DFT results

1. C15 ScNi₂: BEEF-vdW lattice parameter along the a axis 6.942 Å [observed: a = 6.926 Å (C15 Cu2Mg type)]